Formula & Space group & Method & Calculated bandgap energy [eV] \\
\hline
In$_3$Ga$_4$P$_2$As$_5$ & Cm, no. 8 & DFT-HSE06 & 1.06 \\